Simulation summary

non-crystalline Ga-Zn oxide of metal composition Ga:Zn = 2:1, Ga atom (bonded to 4 O at 1.82 to 1.88 Å) (the lower in coupling of 2 such), pristine, quenched model 6 | LAK on r2SCAN geometries (remark: such values missed their lab check; a learned potential made the glass) | ⁷¹Ga quadrupolar coupling constant C_Q -6.9 MHz
amorphous indium gallium zinc oxide with an atomic ratio of In:Ga:Zn = 2:3:1, hydroxyl's H at interstitial H (charge +1) | LAK on r2SCAN geometries (remark: such values missed their lab check, which had only other elements; a learned potential made the glass; some sites aren't minima in HSE06; some sites include a lasting rearrangement of the glass) | arithmetic mean of the ²H C_Q magnitudes at 34 sites 0.238 MHz | ²H quadrupole coupling e²qQ/h (C_Q), smallest magnitude among 34 sites 0.139 MHz | upper end of the range of ²H C_Q magnitudes at 34 sites 0.285 MHz | 1σ scatter of absolute ²H C_Q values over 34 sites 0.039 MHz | mean magnitude of the nuclear quadrupole coupling constant C_Q of ²H over the 4 sites whose O is bonded to 2 Ga 0.251 MHz | absolute ²H quadrupole coupling constant C_Q, averaged over the 3 sites where the attached O is coordinated by 2 In and 1 Zn 0.231 MHz
Ta/W(211) (single adatom) | transition-state theory on RPBE with PBEsol's prefactor (remark: the same calculation in r2SCAN+rVV10 missed its lab check on barriers) | adatom hop rate per path along the second-easiest diffusion direction at 25 °C 5.7e-39 s⁻¹ | adatom hop rate per path along the second-easiest diffusion direction at 100 °C 8.6e-29 s⁻¹ | adatom hop rate per path along the second-easiest diffusion direction at 250 °C 3.4e-17 s⁻¹ | adatom hop rate per path along the second-easiest diffusion direction at 400 °C 9.3e-11 s⁻¹
ClF$_3$ on aminated m-HfO$_2$(001) with 3.8 nm⁻² of bridging NH$_2$ and 3.8 nm⁻² of bridging OH, coverage 0.95 × 10¹⁴ cm⁻², molecular state | r2SCAN+rVV10 (remark: the surface is metastable, as it has a lower form; at best metastable, as a reacted form is lower in r2SCAN+rVV10) | adsorbate charge state from Bader charge analysis (net charge, electron gain negative) -0.27 e | adsorption-induced vacuum level shift 0.51 eV